Task: estimate the HISS result for Si6GeCSn4 (C2, monoclinic) (biaxial ε_∥ = +2.4%, (001) plane) (remark: doubtful).
Answer: calculated E_g (direct) 0.354 eV

Task: estimate the rev-vdW-DF2 result for HfAu2Al (P6_3/mmc, hexagonal).
Answer: DOS near E_F (about ±0.2 eV) 0.464 states/eV per atom

Task: estimate the r2SCAN+D4 result for SrMg2O3 (Immm, orthorhombic) (remark: without LO-TO splitting).
Answer: maximum zone-center phonon frequency (no LO-TO splitting) 570 1/cm

Task: estimate the hybrid DFT (HSE06) result for CsKTeBr4I2 (I-4m2, tetragonal).
Answer: direction-averaged hole mass m_h (harmonic mean) 1.051 m₀ and maximum phonon frequency at Γ (simulation cell) 187.2 1/cm

Task: estimate the DFT (r2SCAN) result for TiHfV2N4 (P3m1, trigonal).
Answer: DOS near E_F (about ±0.2 eV) 0.544 states/eV per atom

Q: What does DFT (r2SCAN) give for Mg2MoPt3 (P4/mmm, tetragonal)?
A: The E_form is -0.67 eV atom⁻¹.

Q: What does MACE-MPA-0 (machine-learned potential) give for MgAl5 (P1, triclinic) (remark: doubtful)?
A: The mean atomic volume is 17.4 Å³ per atom.

Q: What does Stillinger-Weber (force field) give for Cd2Hg2SSeTe2 (Cmm2, orthorhombic)?
A: The Voigt–Reuss–Hill shear modulus is 20.59 GPa, the VRH Young's modulus is 54.08 GPa, the maximum phonon frequency at Γ (simulation cell) is 330.9 1/cm, the ΔH_mix relative to Cd4SSeTe2 (P-42m) and Hg4SSeTe2 (P-42m) is -0.925 meV/atom, the Poisson's ratio from the Hill-averaged bulk and shear moduli is 0.313 and the longitudinal wave speed c_L in a polycrystal is 3.318 km/s.

Task: estimate the DFT (r2SCAN) result for LaHfCu2 (P4/mmm, tetragonal).
Answer: crystal density 9.210 g/cm3, nearest-neighbor distance averaged over all atoms 2.849 Å, cell parameter a 3.341 Å, unit-cell parameter c 7.179 Å and average Cu-site bond length (13 nearest neighbors) 3.075 Å

In experiments on LaPdBi (F-43m), the Young's modulus is 83 GPa (half-Heusler, polycrystal, PEM).
Task: estimate the DFT-PBEsol result for half-Heusler LaPdBi.
Answer: Voigt–Reuss–Hill shear modulus 36.58 GPa, VRH Young's modulus 95.32 GPa, elastic stiffness c11 142.4 GPa, elastic stiffness c12 49.82 GPa and elastic stiffness c44 31.23 GPa

Task: estimate the hybrid DFT (HSE06) result for TaRu5 (Cmmm, orthorhombic) (lattice fixed to that of TaNi5).
Answer: lowest Γ-point phonon frequency excluding acoustic modes (imaginary reported as negative) 174.9 1/cm

Task: estimate the DFT (r2SCAN) result for CrAu5 (C2/m, monoclinic) (remark: not the ground state).
Answer: DOS near E_F (about ±0.4 eV) 0.365 states/eV per atom, electron spin polarization in an energy window around E_F 23.97 % and maximum site-projected spin moment 4.006 μB

Task: estimate the DFT (r2SCAN) result for wolframite-type ScNbO4 (P2/c) (remark: without LO-TO splitting).
Answer: maximum zone-center phonon frequency (no LO-TO splitting) 821 1/cm

Q: What does PET-MAD-S 1.6 (machine-learned potential) give for FrRbK2OI2 (I4mm)?
A: The mean atomic volume is 40.5 Å³ per atom.

Task: estimate the hybrid DFT (HSE06) result for Al5Ga (Cmmm, orthorhombic).
Answer: DOS near E_F (about ±0.2 eV) 0.338 states/eV per atom

Task: estimate the SG4 result for TiW (I4/mmm, tetragonal).
Answer: DOS near E_F (about ±0.2 eV) 1.409 states/eV per atom